With r2SCAN+rVV10, we obtain for Pt(001) on La2SiO5(−101) (X1 oxyorthosilicate structure) (remark: this method failed a lab check: a work of adhesion's change between two substrates) a work of separation of 1.21 J m-2, a work of adhesion W<sub>ad</sub> (at most 2γ_metal) of 1.21 J m-2 and a θ<sub>c</sub> of 121 °.